{"compound": "AgFeRh4Al2", "space_group": "P4/mmm", "method": "DFT (PBEsol)", "atomic volume [Å3/atom]": 13.7}
{"compound": "HfCo7", "space_group": "P-6m2", "method": "MS-PBEl", "net spin moment [μB per atom]": 1.16, "experimental value": "HfCo7 (hexagonal): saturation moment per atom 0.997 μB"}
{"compound": "tetragonal Ru2Al3", "space_group": "I4/mmm, No. 139", "system": "pressure: 5 GPa", "method": "r2SCAN meta-GGA", "near-Fermi-level density of states (DOS, window half-width ≈ 0.2 eV) [states/eV per atom]": 0.225}
{"compound": "tetragonal WNi8", "space_group": "I4/mmm, No. 139", "method": "HSE06 hybrid DFT", "near-Fermi-level density of states (DOS, window half-width ≈ 0.2 eV) [states/eV per atom]": 0.554}